## Zr₃Ta₃Ir₂ in #155
DFT-HSE06 results
remark: doubtful: it includes the strain energy of another functional's geometry
excess enthalpy over a mechanical mixture of Pm3̄n Zr₃Ir and Pm3̄n Ta₃Ir: 58.84 meV per atom